Computed values

When an As atom occupying an O lattice site in β-Ga$_2$O$_3$ [C2/m, monoclinic] (3-coordinated O site next to two Ga_tet, net charge +1, free-carrier scattering not included, orientational average) is calculated with PBEsol (partly with r²SCAN force constants) + T-matrix and Boltzmann transport (remark: the same calculation in r2SCAN missed its lab check on dopants that give free carriers; the defect's scattering is probably a little low), the threshold defect concentration (lowering the lattice thermal conductivity at 300 K by 10%) is 2.7e+19 cm⁻³ and the threshold defect concentration (lowering the lattice thermal conductivity at 300 K by 50%) is 4.8e+20 cm⁻³.